Calculated properties

Si, Ga-Fe pair (Ga(Si)–Feᵢ), charge 0, spin 3/2, about C3v symmetry, nucleus: Si with 4 Si at 2.34 to 2.36 Å, 4.79 Å from the atom with the most spin, mean of 3 alike by DD-PBE0 on HSE06 geometries => net spin on the atom (in its Voronoi cell) 0.005 electrons
orthorhombic NiSi in Pnma, jump of one host Si atom into a neighboring Si vacancy, hop length 2.64 Å, hop vector (-0.36, -0.5, -0.17) in units of the lattice vectors a, b, c by r2SCAN (remark: not checked against measurements) => energy barrier 0.99 eV